DFT results

- ordered Mg0.25Zn0.75O (space group Pm), neutral V_O (site 4 of 4), 32-atom cell, from the pure elements: MACE-MPA-0 (machine-learned potential) ΔEf 4.64 eV
- germanium nitride (space group I-43d), neutral F_i, 28-atom cell, from the pure elements: SevenNet-l3i5 (machine-learned potential) ΔEf 1.03 eV
- BiHg2K2Sb (space group P-6m2), neutral Hg_Bi, 24-atom cell, from the pure elements: PBEsol ΔEf 0.18 eV
- B4CdSn (space group Pmmm), neutral N_i, 24-atom cell, from the pure elements: r²SCAN ΔEf 5.59 eV
- Ge11Si (space group P3m1), neutral Si-on-Ge antisite (site 7 of 11), 36-atom cell, Ge-rich: PBE (remark: doubtful: it includes the strain energy of another functional's geometry) ΔEf -0.23 eV
- tin monoxide, neutral V_Sn in a sheet, 36-atom cell, O-rich: LDA ΔEf 0.67 eV
- Ge2SeSn4Te5 (space group P3m1), neutral Ge_Te (site 1 of 5), 36-atom cell, from the pure elements: MACE-MPA-0 (machine-learned potential) ΔEf 1.28 eV
- GdScFe4 (space group F-43m), neutral Gd vacancy, 24-atom cell, from the pure elements: PBEsol (remark: not the ground state) ΔEf 2.82 eV
- Ag7AlCu6 (space group Pm), neutral V_Ag (next to 8 Ag, 2 Al and 2 Cu), 28-atom cell, from the pure elements: MACE-MPA-0 (machine-learned potential) ΔEf 0.62 eV
- MoN2Ru (space group P6_3/mmc), neutral V_N, 32-atom cell, from the pure elements: r²SCAN ΔEf -0.08 eV
- BC7Cs (space group Amm2), neutral O_i, 36-atom cell, from the pure elements: WC (remark: doubtful: it includes the strain energy of another functional's geometry) ΔEf 0.33 eV
- GaAl3O6 (space group R3), neutral Al vacancy (site 1 of 3), 40-atom cell, from the pure elements: PBE ΔEf 11.69 eV
- InGa6AlN8 (space group Pm), neutral In interstitial, 32-atom cell, from the pure elements: r²SCAN+D3(BJ)-ATM (remark: doubtful: it includes the strain energy of another functional's geometry) ΔEf 9.77 eV
- CuPt-ordered GaP0.5As0.5, neutral P_As, 28-atom cell, from the pure elements: PBE ΔEf -0.18 eV
- ordered InP0.25As0.75 (space group R3m), neutral V_In (site 4 of 4), 32-atom cell, from the pure elements: PBE ΔEf 3.34 eV
- vacancy-ordered double perovskite cesium hexachlorostannate (space group Fm-3m), neutral Sn_i, 36-atom cell, from the pure elements: SevenNet-0+D3(BJ) (machine-learned potential) ΔEf 0.09 eV
- β-silicon nitride, neutral Li_i, 42-atom cell, N-rich: AM05 (remark: doubtful: it includes the strain energy of another functional's geometry) ΔEf 2.16 eV
- wurtzite cadmium sulfide (space group P6_3mc), neutral V_Cd, 36-atom cell, Cd-rich: PBEsol ΔEf 4.06 eV
- Cd4HgMg2Te8Zn (space group Imm2), neutral V_Mg (site 1 of 2), 32-atom cell, from the pure elements: PET-OMat-S (machine-learned potential) ΔEf 3.12 eV
- Cu2LiRbTe2 (space group P-3m1), neutral Te_Cu, 24-atom cell, from the pure elements: PBE ΔEf 1.53 eV
- C6Si5Sn (space group Cm), neutral V_Si (site 1 of 5), 36-atom cell, from the pure elements: PBE (remark: doubtful: it includes the strain energy of another functional's geometry) ΔEf 6.64 eV
- Mo3ReS7Te (space group P3m1), neutral V_S (site 5 of 7), 36-atom cell, from the pure elements: PET-MAD-S 1.6 (machine-learned potential) (remark: doubtful: it includes the strain energy of another functional's geometry) ΔEf 2.69 eV
- AlInN3Sc (space group P3m1), neutral H_i, 24-atom cell, from the pure elements: PBEsol (remark: doubtful: it includes the strain energy of another functional's geometry) ΔEf 1.74 eV
- LiSbTe2 (space group P-3m1), neutral Sb_i, 36-atom cell, from the pure elements: r²SCAN (remark: doubtful: it includes the strain energy of another functional's geometry) ΔEf 3.14 eV
- Cd3S4SeZn2 (space group Cm), neutral V_Zn (next to 3 S and 1 Se), 30-atom cell, from the pure elements: SevenNet-l3i5 (machine-learned potential) ΔEf 3.14 eV
- BiPd2Sb (space group P-6m2), neutral Sb_i, 32-atom cell, from the pure elements: PET-OMat-S (machine-learned potential) ΔEf 1.44 eV
- CHfNZr (space group R3m), neutral V_N, 28-atom cell, from the pure elements: PBEsol ΔEf 3.29 eV
- Ca2N2Zn (space group I4/mmm), neutral H_i, 25-atom cell, from the pure elements: TPSS (remark: doubtful: it includes the strain energy of another functional's geometry) ΔEf 0.34 eV
- 2H-copper indium oxide (space group P6_3/mmc), neutral Li_i, 32-atom cell, from the pure elements: PET-OMat-S (machine-learned potential) ΔEf -0.61 eV
- ordered Hf0.25Zr0.75N (space group C2/m), neutral V_Zr (site 1 of 3), 32-atom cell, from the pure elements: PET-MAD-S 1.6 (machine-learned potential) ΔEf 2.47 eV
- ordered W0.5Mo0.5Si2 (space group C2/m), neutral Mo_W, 36-atom cell, from the pure elements: PBE (remark: doubtful: it includes the strain energy of another functional's geometry) ΔEf -0.57 eV
- As4Br3P3, neutral V_As (next to 4 P) in a sheet, 30-atom cell, from the pure elements: LDA (remark: doubtful: it includes the strain energy of another functional's geometry) ΔEf 0.96 eV